Calculated properties

compound, space group, case, theory, remark, result
"freestanding (100)-oriented ZrO2 thin film 6 cation layers thick, cut from the ferroelectric orthorhombic Pca2_1 phase", -, "polar axis c, with 2 NH3 taken up on each face per 26 Å² cell", r²SCAN+rVV10, not checked against measurements, cation Bader charge averaged over cation layer 1 on both sides (layer 1 = outermost) 2.63 e; cation Bader charge averaged over cation layer 2 on both sides (layer 1 = outermost) 2.67 e; cation Bader charge averaged over cation layer 3 on both sides (layer 1 = outermost) 2.68 e
amorphous Ta2O5 slab bearing 4.7 OH per square nanometer of surface, -, "band of the bend of OH bonded to Ta (mixed with the Ta-O stretch of OH bonded to Ta; the 3rd highest in wavenumber of 3 such; one mode per cell), 1.3 nm² cell", r²SCAN+rVV10, "such values missed their lab check in r2SCAN+rVV10; one small patch, and a learned potential made the glass; less sure, as it couples to atoms that were held", harmonic wavenumber 539 1/cm; harmonic wavenumber ν̃ of the deuterated analogue (D instead of H) 415 1/cm
gaseous SiMe(vinyl)⁻, -, "doublet, anion of: methyl(vinyl)silicon", ωB97X-D3(BJ), -, Hirshfeld partial charge on silicon -0.30 e; Hirshfeld charge of the methyl ligand -0.27 e; net Hirshfeld charge of the vinyl fragment -0.43 e; Hirshfeld spin on Si 0.65; Hirshfeld-partitioned spin population of the methyl fragment 0.07; vinyl Hirshfeld spin population 0.28
"freestanding (101)-oriented HfO2 thin film 8 cation layers thick, cut from the ferroelectric orthorhombic Pca2_1 phase", -, "polar axis c, with 3 NH3 taken up on each face per 36 Å² cell", PBEsol on r²SCAN+rVV10 geometries, not checked against measurements; it may have no barrier to the lower form; some molecules are loosely bound and turn easily; sensitive to the arrangement of H; only metastable, vacuum level difference between the polar faces (positive minus negative) -2.29 eV
"freestanding Hf0.5Zr0.5O2 membrane with (-101) faces and 6 cation layers, derived from the monoclinic P21/c polymorph", -, "Hf and Zr in alternate planes, bare", r²SCAN+rVV10, this method missed its lab check, "(d_1,2 − d_bulk)/d_bulk for cation planes numbered from the surface (mean over both sides of the slab) -12.4 %; (d_2,3 − d_bulk)/d_bulk for cation planes numbered from the surface (mean over both sides of the slab) -8.1 %; (d_3,4 − d_bulk)/d_bulk for cation planes numbered from the surface (mean over both sides of the slab) 3.5 %"
RuCp2 adsorbed on amorphous Al2O3 with 7.2 F per nm², -, "coverage 0.90 per nm², intact", HSE06-D3//r²SCAN+rVV10, "not checked against measurements; one small patch, and a learned potential made the glass; the surface is metastable, as it has a lower form", adsorption energy E_ads (negative = exothermic) -1.06 eV
Si(111) with one H on each top Si atom, -, "etch step (*Si)SiCl3 + HCl(g) → *SiH + SiCl4(g) (HCl breaking the last Si-Si back bond; once the site has reacted with 2 HCl), 1.15 nm² cell", rev-vdW-DF2//r²SCAN+rVV10, not checked against measurements; other bonds change too, E(adsorbed products) − E(separated reactants) -0.77 eV
Ti adatom on Mo(110), -, -, r²SCAN+rVV10, -, "minimum adatom–Mo distance in the ground-state adsorption geometry 2.53 Å; zad − z_top(clean) at the lowest-energy site 1.96 Å; Bader charge at the most stable site 0.76 e; adatom local spin magnetic moment, magnitude, by Hirshfeld analysis at the energetically most favorable site 1.17 μB"
the aqueous cleavage of the Si-N bond of Si(NH2)2(OH)-NH2 (a cluster model of silicon nitride) by HF, -, "3 further explicit waters, etchant at 1 mol/L, associative path", B3LYP-D4/C-PCM, this method missed its lab check; ωB97M-V's Si-N barriers are far below those from measured etch rates, free energy rise between the two structures that determine the ωB97M-V barrier (25 °C) 34.4 kJ/mol
gas-phase reaction HfMe3 → HfMe2 + Me, -, -, a collision-limit estimate on CCSD(T)//PBE0-D3(BJ), not checked against measurements, upper bound on log10(k∞/s⁻¹) at 200 °C -14.6; upper bound on log10(k∞/s⁻¹) at 300 °C -9.0; upper bound on log10(k∞/s⁻¹) at 400 °C -5.2
amorphous InGaZnO4 (a-InGaZnO4), -, "Ga atom (bonded to 6 O; 3.82 Å from the defect) at interstitial H (charge -1; as a hydroxyl; nearest metals Ga at 2.3 Å, Ga at 2.4 Å, Ga at 2.7 Å, Zn at 2.7 Å and Zn at 2.7 Å)", LAK on r²SCAN geometries, "such values missed their lab check; a learned potential made the glass; the structure isn't a minimum in HSE06; it may ionize in a larger cell; metals trap two of the electrons, and in HSE06 such forms are almost never as stable as charge +1; includes a lasting rearrangement of the glass", ⁷¹Ga quadrupolar coupling constant C_Q -15.9 MHz
gaseous Ni(C2H4)(CO)3, -, name: tricarbonyl(ethylene)nickel, PBE0-D3(BJ)//ωB97X-D3(BJ), not checked against measurements, adiabatic EA (anion relaxes to weakly associated fragments) 0.63 eV; anion VDE (anion is a weakly bound complex of fragments) 1.37 eV
Ir, "Fm-3m, No. 225", interstitial O at the intrinsic stacking fault on (111), r²SCAN, not checked against measurements, segregation energy at the lowest-energy site in the fault (negative = bound) -0.065 eV
the reaction SiCH3* + H* → CH4* + Si* on Si-terminated TiSi(210) (axes b < c < a), -, -, optB88-vdW//rev-vdW-DF2, "the same calculation in rev-vdW-DF2 missed its lab check; a lower path, on which other bonds change too, may exist", activation energy relative to the separately adsorbed reactants 2.11 eV
"Sb/h-BN free-standing monolayer with a pentagon-heptagon grain boundary, tilt angle 21.8°, homoelemental N-N bonds (one Sb atom)", -, -, RPBE on r²SCAN+rVV10 geometries, not checked against measurements, "Eb(top→bottom) through the sheet, referenced to the landing site 3.71 eV; Eb(bottom→top) through the sheet, referenced to the landing site 3.69 eV"
perovskite CaTiO3, -, "(110) film at 0% biaxial strain, space group P-1", HSE06 on r²SCAN+rVV10 geometries, not checked against measurements, theoretical electronic band gap 3.9 eV